| crystal | symmetry | theory | calculated electronic band gap [eV] |
|---|---|---|---|
| HfTa3Ga2 | Fmm2 | r2SCAN | 0.0 |